We ran PBEsol on Sc2O2S in P-3m1 and found that its bulk modulus is 149 GPa.

When Hf₂AuNi in Amm2 is calculated with WC, the density of states within about 0.2 eV of the Fermi level is 0.975 states/eV per atom and the mean Fermi velocity is 2.450 10⁵ m/s.

We ran r2SCAN on NbTiAl in Imma (on the lattice of NbVAl) and found that its density of states within about 0.2 eV of the Fermi level is 0.857 states/eV per atom, its Drude plasma energy (mean over directions) is 3.991 eV and its resistivity times mean free path, ρλ (mean over directions) is 11.29 10⁻¹⁶ Ω m².

We ran r2SCAN on Rb₂KTcO₄ in I4̄ and found that its computed band gap is 1.07 eV.

When Zr₈Fe₃Ni in P422 is calculated with BLYP, the density of states within about 0.4 eV of the Fermi level is 1.110 states/eV per atom.

We ran LDA on Sr₅Sb₂OTe in P4/mmm and found that its hole mass (harmonic mean over directions) is 0.193 m_e.

When wurtzite ZnTe in P63mc (+1.5% uniaxial strain along [11-20]) is calculated with PET-OMat-S (machine-learned potential), the energy relative to the unstrained cell is 1.117 meV/atom and the uniaxial stress, positive in tension is 0.799 GPa.

When V₂In₂N in R3̄m is calculated with PET-MAD-S 1.6 (machine-learned potential), the volume is 15.5 Å³/atom.